DFT results

Q: What does BLYP give for Sr2IrPt3Ga4 (P-4m2, No. 115)?
A: The density of states within about 0.4 eV of the Fermi energy is 0.426 states/eV per atom.

Task: estimate the vdW-DF-cx result for HfZr2Ti4N7 (R3m, No. 160).
Answer: density of states within about 0.4 eV of the Fermi energy 0.383 states/eV per atom